Calculated properties

| Crystal | Space group | Case | Functional | Remark | Result |
|---|---|---|---|---|---|
| Ga2AlAs3 (gallium aluminum arsenide) | P3m1 | iron replacing gallium (site 3 of 4), 1 out of 12 | PW91 | doubtful: the moment doesn't fit the electron count, so bands are partly filled on this k-mesh | net spin moment of the cell 4.228 μB; largest spin moment on one atom 3.411 μB |
| Cu3In2AlO6 | P-3m1 | neutral Al vacancy, 48-atom cell | GGA-PBEsol | doubtful | net spin moment of the cell 2.999 μB |
| 3C-GeC | - | neutral carbon interstitial, cell size N_atoms = 54 | GGA-PBE | doubtful | net spin moment of the cell 2 μB |
| Cs2LiInCl6 (cesium lithium indium chloride) | Fm-3m | oxygen replacing chlorine, 8.33% O doping | GGA-PBEsol | - | net spin moment of the cell 1 μB; largest spin moment on one atom 0.729 μB |
| ordered MgSe0.25Te0.75 | P-4m2 | chlorine replacing selenium, 1 out of 4 | PBEsol+D3(BJ) | doubtful | net spin moment of the cell 0.095 μB; largest spin moment on one atom 0.012 μB |
| Ta2O5 (tantalum oxide) | Cmmm | phosphorus replacing oxygen (site 1 of 3), 10% P doping | GGA-PBE | doubtful | net spin moment of the cell 0.150 μB; largest spin moment on one atom 0.017 μB |
| Cs2CuF6 | Fm-3m | neutral Cs vacancy, 36-atom cell | GGA-PBEsol | - | net spin moment of the cell 2.999 μB; largest spin moment on one atom 0.335 μB |
| CuCrS2 | R3m | neutral Cr-on-Cu antisite, 28-atom cell | GGA-PBEsol | - | net spin moment of the cell 23.99 μB; largest spin moment on one atom 3.042 μB |